Simulation summary

At the LAK on r2SCAN geometries level, an In atom (neighbours O at 2.06, 2.08, 2.14, 2.22 and 2.34 Å; nearest metal Ga at 3.03 Å; 4.93 Å from the defect) at an O vacancy holding one H (charge 0; as H on metal; the missing O was bonded to 2 In and 1 Zn; nearest metals In at 1.9 Å, In at 2.1 Å, Zn at 2.1 Å, Ga at 3.3 Å and Zn at 3.4 Å) in a-InGaZnO4 obtained at a quenching rate of 3 K ps⁻¹ (remark: not checked against measurements; a learned potential made the glass; it may ionize in a larger cell; the isotropic part lacks core polarization; this form is never the stable one in HSE06) shows a ¹¹⁵In hyperfine tensor average (A_xx + A_yy + A_zz)/3 of 132 MHz, a ¹¹⁵In A-tensor principal value (smallest by absolute value) of 131 MHz, an A_mid(¹¹⁵In) (hyperfine principal value of intermediate magnitude) of 131 MHz and a ¹¹⁵In HFCC (largest-magnitude principal component) of 135 MHz.

At the LAK on r2SCAN geometries level, an In atom (neighbours O at 2.18, 2.19, 2.19, 2.22, 2.23 and 2.23 Å; nearest metal Ga at 3.12 Å; 3.92 Å from the defect) at an O vacancy with one H 3.8 Å away (charge 0; as H on metal; the missing O was bonded to 1 In and 2 Ga; the metals nearest to the vacant site are In at 1.5 Å, Ga at 1.8 Å, Zn at 2.3 Å, Ga at 2.8 Å and Zn at 3.7 Å) in amorphous In-Ga-Zn-O (In:Ga:Zn = 1:2:1) (remark: not checked against measurements; a learned potential made the glass; the isotropic part lacks core polarization; this form is never the stable one in HSE06) shows a ¹¹⁵In hyperfine tensor average (A_xx + A_yy + A_zz)/3 of -30.1 MHz, a ¹¹⁵In A-tensor principal value (smallest by absolute value) of -29.6 MHz, an A_mid(¹¹⁵In) (hyperfine principal value of intermediate magnitude) of -29.9 MHz and a ¹¹⁵In HFCC (largest-magnitude principal component) of -30.6 MHz.